Calculated properties

Compound & Symmetry & Theory & Field gradient Vzz (Sr) [×10²¹ V/m²] & Field gradient's asymmetry (Sr) & Quadrupole coupling size (Sr) [MHz] & Highest NQR line (Sr) [MHz] \\
\hline
Au1 Ga4 Ge3 Sr2 & No. 115 & r2SCAN & 1.61 & 0.46 & 11.9 & 1.95 \\